First-principles data

1. hexagonal CaAlAsO (P6₃mc, hexagonal): r²SCAN+D3(BJ)-ATM minimum optical phonon frequency ω_min at the Γ point (imaginary modes negative) 80.28 cm-1, mean clamped-ion dielectric constant 5.793, long-wavelength index of refraction (isotropic average) 2.407, optical birefringence (extraordinary minus ordinary) -0.376